Within PBEsol, Al₂ZnNi (P4₂/mnm, tetragonal) is found to have a ρ of 4.99 g/cm^3, a signed distance to the hull of all other phases (positive above) of 50 meV/atom and a density of states at the Fermi level of 0.19 per eV per atom.
Within r2SCAN, MnNaAs (P4/nmm, tetragonal) is found to have a ρ of 4.14 g/cm^3 and a cohesive energy of 3.08 eV/atom. In the lab, it shows a density of 4.09 g/cm³ (Cu2Sb type, measured density).